Computed values

Hf2BiLaO7 (Cc, No. 9) (element: O) was studied in r²SCAN-L, where its mean oxygen-17 absolute shielding equals -93 ppm and its spread in oxygen-17 nuclear shielding constants among sites equals 209 ppm.